According to DFT-PBEsol, Sc2Ti4C3 (C2/m) has an E_form of -0.61 eV atom⁻¹. At the HSE12s level, Ca1 S2 Sc1 (P4/mmm) shows an average DOS within approximately ±0.2 eV of the Fermi level of 0.303 states/eV per atom and a ⟨vF⟩ of 7.304 10⁵ m/s. At the HSE12s level, B1 Ta2 Zr1 (C2/m) shows an average volume per atom of 17.1 Å³ per atom. At the hybrid DFT (HSE06) level, SrCa2Au3 (P4/mmm) shows a lowest optical phonon frequency at Γ (imaginary shown as negative) of 41.97 cm^-1.